Simulation summary

Calculations on the cyclo[C(CH3)N(CH3)SiN(CH3)] surface species on ruthenium (10-11) with RPBE//rev-vdW-DF2 (remark: the same calculation in rev-vdW-DF2 missed its lab check) yield a formation energy (against CH4(g), NH3(g), SiH4(g) and H2(g)) of 3.90 eV.